DFT results

| crystal | symmetry | case | method | remark | result |
|---|---|---|---|---|---|
| polar orthorhombic (Pca21) ZrO2 with N on 3.12% of the anion sites and Cl on 3.12% of the anion sites | - | fully relaxed (zero stress), Zr32O60N2Cl2 supercell, single ferroelectric domain, Voigt axes 1 ∥ long lattice vector and 3 ∥ P counted from fluorite | r2SCAN+rVV10 | not checked against measurements | piezoelectric constant e33 -1.57 C/m²; piezoelectric constant e31 -1.72 C/m²; piezoelectric constant e32 -1.94 C/m²; piezoelectric constant e15 -0.30 C/m²; piezoelectric constant e24 0.63 C/m² |
| cluster of 3 rhodium atoms on the (101) face of α-cristobalite SiO2 bearing 4.9 NH2 groups per square nanometer | - | best structure from the search, no reaction with the substrate | DFT (PBEsol) | the same calculation in r2SCAN+rVV10 missed its lab check; rests on an intact structure that is metastable against reacting with the surface; the surface is metastable, as it has a lower form | binding energy per atom against isolated adatoms (positive if bound) 0.55 eV; energy per atom relative to the bulk metal 3.15 eV; binding energy per atom against free atoms (positive if bound) 3.53 eV |
| zinc blende GaAs | - | defect pair of a Se-for-As substitution and a Sn-for-Ga substitution, charge 0, atom: Sn with 3 As at 2.68 to 2.69 Å and 1 Se at 3.17 Å, part of the defect | DFT (r2SCAN) | - | Bader charge of Sn (ground state) 0.62 e |
| wurtzite GaN | P63mc | Pb-for-Ga substitution, charge 0, spin 1/2, about C3v symmetry, nucleus: Ga with 4 N at 1.92 to 1.96 Å, 3.96 Å from the atom with the most spin, mean of 6 alike | hybrid DFT (HSE06) | - | net spin on the atom (in its Voronoi cell) 0.000 electrons; net s spin on the atom (in its PAW sphere) -0.001 electrons; net p spin on the atom (in its PAW sphere) -0.001 electrons |
| alpha-Al2O3 | R-3c | As on O's site, net spin 0 μB at charge +3 and 1 μB at charge +2, in a metastable form at charge +3 | DFT (r2SCAN) | it has rearranged away from the named sites; one charge is never the lowest (negative U); such values missed their lab check | relaxation energy (charge +3, from the geometry of charge +2) 1.75 eV; Huang Rhys factor (charge +3, from the geometry of charge +2) 39; effective phonon energy (charge +3, along the +3/+2 configuration coordinate) 39 meV; relaxation energy (charge +2, from the geometry of charge +3) 2.22 eV; Huang Rhys factor (charge +2, from the geometry of charge +3) 58; effective phonon energy (charge +2, along the +3/+2 configuration coordinate) 33 meV |
| indium gallium oxide (amorphous, 1 In per 2 Ga) | - | O atom (bonded to 1 In and 2 Ga; 3.16 Å from the defect) (the lower in coupling of 2 such) at interstitial H (charge +1; as a hydroxyl; nearest metals Ga at 2.5 Å, In at 2.9 Å, In at 2.9 Å, Ga at 3.0 Å and Ga at 3.2 Å) | LAK on r2SCAN geometries | such values missed their lab check; a learned potential made the glass; the structure isn't a minimum in HSE06; the sign means little, as η is near 1 | quadrupole coupling C_Q of ¹⁷O -4.37 MHz |
| wurtzite ZnO | P63mc | defect pair of a Si-for-Zn substitution and interstitial H, total magnetization (μB): 1 for q = +2, 0 for q = +1 | HSE06 + one-dimensional multiphonon theory | one charge is never the lowest (negative U); the pair isn't bound at some charges; near or past the s-wave limit, so it only shows fast capture; such values missed their lab check badly, and real capture can be far faster | direct multiphonon capture cross-section at 300 K (electron capture at charge +2) 6.3e-12 cm²; direct multiphonon capture cross-section at 150 K (electron capture at charge +2) 1.2e-11 cm²; direct multiphonon capture cross-section at 450 K (electron capture at charge +2) 4.4e-12 cm²; direct multiphonon capture coefficient at 300 K (electron capture at charge +2) 0.00015 cm³/s; activation energy of the capture cross-section near 300 K (electron capture at charge +2) -0.02 eV |
| amorphous indium gallium zinc oxide with an atomic ratio of In:Ga:Zn = 2:1:2 | - | Zn atom (with a share of the trapped electrons; neighbours O at 1.95, 2.00 and 2.24 Å; nearest metal In at 2.56 Å; 4.37 Å from the defect) at interstitial H (charge -1; as a hydroxyl; nearest metals Zn at 2.4 Å, Zn at 2.5 Å, In at 2.7 Å, In at 2.9 Å and In at 3.0 Å) | r2SCAN ΔSCF | not checked against measurements; a learned potential made the glass; it may ionize in a larger cell; metals trap two of the electrons, and in HSE06 such forms are almost never as stable as charge +1; includes a lasting rearrangement of the glass; without the cell's charged background, about 0.2 eV higher per unit of positive charge | core-level Zn 2p binding-energy shift (relative to its element's mean in the defect-free film) -0.05 eV |
| Ge-centred dangling bond with Si₂Ge back-bonds near the SiO2/Si0.5Ge0.5(001) interface with Si0.5Ge0.5 at its own relaxed lattice constant | - | 0.5 Å into the Si0.5Ge0.5 from interface 2, total charge 0, reaction: Ge• + HF → Ge-F + H | LC-ωPBE | one path at one site in one model; the released atom ends up bonded, not free; not checked against measurements | energy of the initial state relative to the neutral dangling bond alone and HF in the gas 0.02 eV; energy of the transition state relative to the neutral dangling bond alone and HF in the gas 1.32 eV; energy of the final state relative to the neutral dangling bond alone and HF in the gas -0.01 eV |
| reaction Al(EtCp)Cl2* → Al(EtCp)Cl* + Cl* on Al-terminated NiAl(100) | - | - | harmonic transition-state theory on r2SCAN+rVV10//rev-vdW-DF2 | the same calculation in rev-vdW-DF2 missed its lab check on barriers; an adsorbate's ring lies on the surface, and has nearly left its metal | log10 of the forward rate constant in s⁻¹ (200 °C) 6.6; log10 of the forward rate constant in s⁻¹ (300 °C) 7.6; log10 of the forward rate constant in s⁻¹ (400 °C) 8.2; log10 of the backward rate constant in s⁻¹ (300 °C, per site at unit coverages) 8.4 |
| amorphous In2O3 | - | mean spectrum of 8 random O atoms, defect-free, quenched sample 7, 1 eV broadening, energy scale calibrated to ZnO's measured peak | r2SCAN with half a core hole | such values missed their lab check; a learned potential made the glass | onset of the O K-edge absorption (where the cross-section reaches 0.25 Mb) 531.32 eV; centroid of the O K-edge absorption (over 528 to 548 eV) 538.33 eV; peak energy of the O K-edge absorption (1st of 2 peaks) 533.5 eV; peak energy of the O K-edge absorption (2nd of 2 peaks) 538.1 eV |
| tetragonal SrTiO3 | I4/mcm | Cr on Ti's site, charge 0, spin 1, about C1 symmetry, nucleus: O with 1 Ti at 1.90 Å, 1 Cr at 1.99 Å and 3 Sr at 2.68 to 2.77 Å, 1.99 Å from the atom with the most spin | hybrid DFT (HSE06) | some of the distortion may be the host's own | isotropic ¹⁷O hyperfine coupling a 1.93 MHz; axial ¹⁷O hyperfine coupling b (A∥ = a + 2b) -1.78 MHz; quadrupole coupling eQVzz/h of ¹⁷O -2.46 MHz; field-gradient asymmetry η 0.21; net spin on the atom (in its Voronoi cell) 0.001 electrons; net s spin on the atom (in its PAW sphere) -0.001 electrons |
| gas-phase reaction Ru(cyclo[CHCHCHCHN])(EtCp) + Si(CH3)(OSiH3)3 → Ru(cyclo[CHCHCHCHN])(CH3) + Si(OSiH3)3(cyclo[C(CH2CH3)CHCHCHCH]) | - | second reactant: a molecular model of a methyl; surface modeled: a low-k organosilicate | transition-state theory with Eckart tunneling on PW6B95-D3(BJ)//ωB97X-D3(BJ) | not checked against measurements | log10 of the rate constant in cm³ molecule⁻¹ s⁻¹ (100 °C, high-pressure limit) -61.2; log10 of the rate constant in cm³ molecule⁻¹ s⁻¹ (200 °C, high-pressure limit) -51.8; log10 of the rate constant in cm³ molecule⁻¹ s⁻¹ (300 °C, high-pressure limit) -45.7; log10 of the rate constant in cm³ molecule⁻¹ s⁻¹ (400 °C, high-pressure limit) -41.4 |
| gallium zinc oxide (amorphous, 2 Ga per 1 Zn) | - | O atom (bonded to 2 Ga and 1 Zn; 3.02 Å from the defect) at an O vacancy with one H 3.4 Å away (charge +1; as H on metal; the missing O was bonded to 2 Ga and 1 Zn; the metals nearest to the vacant site are Ga at 1.7 Å, Ga at 2.0 Å, Zn at 2.1 Å, Ga at 3.3 Å and Zn at 3.4 Å) | LAK on r2SCAN geometries | such values missed their lab check; a learned potential made the glass | quadrupole coupling C_Q of ¹⁷O 4.51 MHz |
| electron-impact ionization of the gaseous pyridine adduct of ScCl3 with loss of neutral pyridine, giving ScCl3⁺ and 2 electrons | - | py: pyridine | r2SCAN-D4//ωB97X-D3(BJ) | not checked against measurements | thermochemical threshold energy at 0 K 12.37 eV |
| reaction NbF5* + Si* → NbF4* + SiF* on Si-terminated NbSi2(10-12) precovered with 13.7 Si per nm² | - | in-plane cell area 1.53 nm² | optB88-vdW//rev-vdW-DF2 | the same calculation in rev-vdW-DF2 missed its lab check on clean surfaces' barriers; a ligand has nearly left the adsorbed molecule; the surface itself rearranges; the layer has a lower arrangement that the search missed | activation barrier from the separately adsorbed reactants 0.55 eV |